With AM05, we obtain for Mn3FeB3C [#6] a net magnetization of 0.79 μ_B/atom.